| compound | system | method | remark | result |
|---|---|---|---|---|
| α-cristobalite SiO2(101) with 4.9 single silanols per nm² | C atom (in a molecule with no bond to the surface; bonded to 3 H and Si; one of 2 alike) of intact adsorbed SiMe2(OMe)2, coverage 0.61 per nm² | r2SCAN ΔSCF on r2SCAN+rVV10 geometries | its lab check passed, but had no case like this | binding energy E_b of the carbon 1s level with respect to the vacuum level of the surface without adsorbates (calibrated to one measured line) 290.07 eV |
| (001)-oriented monoclinic ZrO₂ after surface hydroxylation (7.5 × 10¹⁴ OH/cm² in bridging sites) | C atom (in C4H10AlO; bonded to 3 H and Al) of the adsorbed product of the step O-H* + AlMe2(OiPr) → O-AlMe(OiPr)* + CH4, coverage 0.93 per nm² | PBEsol ΔSCF on r2SCAN+rVV10 geometries | its lab check passed, but had no case like this; the product may have lower forms | binding energy E_b of the carbon 1s level with respect to the vacuum level of the surface without adsorbates (calibrated to one measured line) 288.24 eV |
| bare W(110) | C atom (in C5H4; bonded to 2 C, and to 2 W of the surface) of the adsorbed product of the step C5H5* → C5H4* + H* (earlier: Cp is adsorbed alone), coverage 0.88 per nm² | r2SCAN ΔSCF on r2SCAN+rVV10 geometries | its lab check passed, but had no case like this; the product may have lower forms | binding energy of the C 1s photoemission line (zero at the Fermi level, calibrated using one measured line) 284.03 eV |
| GaAs(110) slab with each top Ga terminated by a single OH and each top As by a single H | C atom (in C2H6In; bonded to 3 H and In; one of 2 alike) of the adsorbed product of the step O-H* + InMe3 → O-InMe2* + CH4, coverage 0.74 per nm² | r2SCAN ΔSCF on r2SCAN+rVV10 geometries | its lab check passed, but had no case like this; the surface is metastable, as it has a lower form; the product may have lower forms | binding energy E_b of the carbon 1s level with respect to the vacuum level of the surface without adsorbates (calibrated to one measured line) 288.22 eV |
| a-Al₂O₃ with OH coverage of 7.2 nm⁻² | C atom (bonded to 2 H, C and Si) of intact adsorbed (3-aminopropyl)triethoxysilane, coverage 0.45 per nm² | r2SCAN ΔSCF on r2SCAN+rVV10 geometries | its lab check passed, but had no case like this; one small patch, and a learned potential made the glass; the surface is metastable, as it has a lower form | binding energy E_b of the carbon 1s level with respect to the vacuum level of the surface without adsorbates (calibrated to one measured line) 289.52 eV |
| bare diamond(100), with symmetric dimers (2×1) | C atom (bonded to H and 2 C, and to C of the surface; one of 3 alike) of intact adsorbed pyridine, coverage 0.99 per nm² | HSE06 ΔSCF on r2SCAN+rVV10 geometries | - | binding energy E_b of the carbon 1s level with respect to the vacuum level of the surface without adsorbates (calibrated to one measured line) 290.63 eV; ΔBE(C 1s) vs. the substrate peak -0.37 eV |
| hydroxylated (001) face of anatase-phase TiO₂ bearing 4.7 terminal OH groups per square nanometer | C atom (bonded to H and 2 C) of intact adsorbed acetylacetone (enol), coverage 0.78 per nm² | HSE06 ΔSCF on r2SCAN+rVV10 geometries | the real surface's full reconstruction is left out | binding energy E_b of the carbon 1s level with respect to the vacuum level of the surface without adsorbates (calibrated to one measured line) 290.40 eV |
| adsorbate-free Mo(110) | C atom (bonded to N and 3 C; one of 2 alike) of intact adsorbed W(NtBu)2(NMe2)2, coverage 0.65 per nm² | PBEsol ΔSCF on r2SCAN+rVV10 geometries | its lab check passed, but had no case like this; partly dissociated, with a bond stretched by over 18%; at best metastable, as a reacted form is lower | binding energy of the C 1s photoemission line (zero at the Fermi level, calibrated using one measured line) 286.01 eV |
| clean TiN(100) surface | C atom (in C9H21O3Ti; bonded to 3 H and C; one of 6 alike) of the adsorbed product of the step Ti(OiPr)4 → Ti(OiPr)3* + OiPr*, coverage 0.86 per nm² | PBEsol ΔSCF on r2SCAN+rVV10 geometries | its lab check passed, but had no case like this; not fully relaxed in its magnetic state; the product may have lower forms; the hole is probably overscreened in this small cell | binding energy of the C 1s photoemission line (zero at the Fermi level, calibrated using one measured line) 286.04 eV |
| p(2×2) asymmetric-dimer phase of clean Si₀.₅Ge₀.₅(100) | C atom (in C9H17HfN2; bonded to H, 2 C and Hf; one of 5 alike) of reacted HfCp(NMe2)3 (split into C9H17HfN2 (on Ge) and C2H6N (on Si)), coverage 0.82 per nm² | PBEsol ΔSCF on r2SCAN+rVV10 geometries | its lab check passed, but had no case like this; one random arrangement of the alloy; other products may be lower | binding energy E_b of the carbon 1s level with respect to the vacuum level of the surface without adsorbates (calibrated to one measured line) 289.78 eV |
| bare 4H-SiC(11-20) | C atom (bonded to 3 H and C) of intact adsorbed EtOH, coverage 0.93 per nm² | PBEsol ΔSCF on r2SCAN+rVV10 geometries | at best metastable, as a reacted form is lower | binding energy E_b of the carbon 1s level with respect to the vacuum level of the surface without adsorbates (calibrated to one measured line) 290.88 eV; ΔBE(C 1s) vs. the substrate peak 2.78 eV |
| (0001) surface of AlN with three fluorine atoms for every four outermost aluminum atoms | C atom (bonded to 3 H and C; C-C 1.55 Å) of intact adsorbed ZnEt2, coverage 1.00 per nm² | r2SCAN ΔSCF on r2SCAN+rVV10 geometries | its lab check passed, but had no case like this; the slab has an unscreened polarization field; the slab's own field lowers the top's lines by roughly 0.55 eV against the substrate's; at best metastable, as a reacted form is lower; a bond of the surface opens | binding energy E_b of the carbon 1s level with respect to the vacuum level of the surface without adsorbates (calibrated to one measured line) 291.44 eV |
| β-Si₃N₄(0001) surface with 6.0 NH₂ and 6.0 NH groups per nm² | C atom (in a molecule with no bond to the surface; bonded to 3 H and N; one of 8 alike) of intact adsorbed Sn(NMe2)4, coverage 0.67 per nm² | r2SCAN ΔSCF on r2SCAN+rVV10 geometries | its lab check passed, but had no case like this | binding energy E_b of the carbon 1s level with respect to the vacuum level of the surface without adsorbates (calibrated to one measured line) 290.47 eV |
| adsorbate-free Cu(111) | C atom (in a molecule with no bond to the surface; bonded to 2 H and 2 C) of intact adsorbed Si(nPr)Cl3, coverage 1.14 per nm² | RPBE ΔSCF on r2SCAN+rVV10 geometries | its lab check passed, but had no case like this; at best metastable, as a reacted form is lower | binding energy of the C 1s photoemission line (zero at the Fermi level, calibrated using one measured line) 285.06 eV |
| clean wurtzite ZnO(10-10) | C atom (bonded to H and 2 O, and to O of the surface) of intact adsorbed HCOOH, coverage 0.75 per nm² | HSE06 ΔSCF on r2SCAN+rVV10 geometries | at best metastable, as a reacted form is lower | binding energy E_b of the carbon 1s level with respect to the vacuum level of the surface without adsorbates (calibrated to one measured line) 294.07 eV |
| aminated m-HfO₂(001) with 3.8 bridging NH₂/nm² and 3.8 bridging OH/nm² | C atom (in C5HF6O2; bonded to 3 F and C; one of 2 alike) of reacted hexafluoroacetylacetone (enol) (split into C5HF6O2 (on Hf) and H (on O)), coverage 0.95 per nm² | r2SCAN ΔSCF on r2SCAN+rVV10 geometries | its lab check passed, but had no case like this; the surface is metastable, as it has a lower form; other products may be lower; less sure, as electrons probably drifted into a level that the hole pulls down | binding energy E_b of the carbon 1s level with respect to the vacuum level of the surface without adsorbates (calibrated to one measured line) 296.79 eV |
| hydroxylated (0001) surface of hexagonal La₂O₃ with 10.0 OH groups per nm² | C atom (in C2H3O2; bonded to 3 H and C) of the adsorbed product of the step OH* + AcOH → OAc* + H2O, coverage 0.83 per nm² | HSE06 ΔSCF on r2SCAN+rVV10 geometries | its lab check passed, but had no case like this; one of several forms of this termination; the surface is metastable, as it has a lower form; the product may have lower forms; a little less sure, as it converged slowly | binding energy E_b of the carbon 1s level with respect to the vacuum level of the surface without adsorbates (calibrated to one measured line) 289.84 eV |
| a-Ta₂O₅ with OH coverage of 4.7 nm⁻² | C atom (in C5H16NSi, which has no bond to the surface; bonded to 3 H and N; C-N 1.48 Å) of reacted SiMe3(NMe2) (turned into C5H16NSi (with H from the slab, with no bond to the surface)), coverage 0.79 per nm² | r2SCAN ΔSCF on r2SCAN+rVV10 geometries | its lab check passed, but had no case like this; one small patch, and a learned potential made the glass; the surface is metastable, as it has a lower form; other products may be lower | binding energy E_b of the carbon 1s level with respect to the vacuum level of the surface without adsorbates (calibrated to one measured line) 291.96 eV |
| adsorbate-free Al(111) | C atom (in C3H9Si; bonded to 3 H and Si; one of 3 alike) of the adsorbed product of the step SiHMe3 → SiMe3* + H*, coverage 0.91 per nm² | PBEsol ΔSCF on r2SCAN+rVV10 geometries | its lab check passed, but had no case like this; the product may have lower forms | binding energy of the C 1s photoemission line (zero at the Fermi level, calibrated using one measured line) 284.03 eV |
| Si(111), with one OH on each top Si atom | C atom (in CH3; bonded to 3 H, and to Si of the surface) of reacted InMe3 (split into C2H7InO (with OH from the slab, with no bond to the surface) and CH3 (on Si)), coverage 0.87 per nm² | PBEsol ΔSCF on r2SCAN+rVV10 geometries | its lab check passed, but had no case like this; an idealized termination; other products may be lower | binding energy E_b of the carbon 1s level with respect to the vacuum level of the surface without adsorbates (calibrated to one measured line) 288.42 eV |
| bare cubic TaN(100), distorted | C atom (bonded to O and Co; one of 2 alike) of intact adsorbed dicobalt hexacarbonyl tert-butylacetylene, coverage 0.65 per nm² | PBEsol ΔSCF on r2SCAN+rVV10 geometries | its lab check passed, but had no case like this; the thin slab distorts; the surface is metastable, as it has a lower form; a lower magnetic state wasn't used; partly dissociated, with a bond stretched by over 18%; the slab is probably too thin, so it may be 0.4 eV off | binding energy of the C 1s photoemission line (zero at the Fermi level, calibrated using one measured line) 286.13 eV |
| clean InAs(110) surface | C atom (in C2H6In; bonded to 3 H and In; one of 2 alike) of the adsorbed product of the step InMe3 → InMe2* + Me*, coverage 0.64 per nm² | r2SCAN ΔSCF on r2SCAN+rVV10 geometries | its lab check passed, but had no case like this; the product may have lower forms | binding energy E_b of the carbon 1s level with respect to the vacuum level of the surface without adsorbates (calibrated to one measured line) 288.52 eV |
| adsorbate-free Co(0001) | C atom (in CH3; bonded to 3 H, and to 3 Co of the surface) of the adsorbed product of the step InMe3 → InMe2* + Me*, coverage 1.19 per nm² | PBEsol ΔSCF on r2SCAN+rVV10 geometries | its lab check passed, but had no case like this; the product may have lower forms | binding energy of the C 1s photoemission line (zero at the Fermi level, calibrated using one measured line) 283.91 eV |
| adsorbate-free Ir(111) | C atom (in C5H5; bonded to H and 2 C, and to Ir of the surface; one of 5 alike) of reacted MgCp2 (split into C5H5Mg (on Ir) and C5H5 (on Ir)), coverage 0.98 per nm² | PBEsol ΔSCF on r2SCAN+rVV10 geometries | its lab check passed, but had no case like this; other products may be lower | binding energy of the C 1s photoemission line (zero at the Fermi level, calibrated using one measured line) 284.31 eV |